GGA-PBEsol predicts that tetragonal Sr2YTaO6 (I4/m, no. 87) has a lowest zone-center optical phonon frequency (negative if imaginary) of -96.88 cm-1.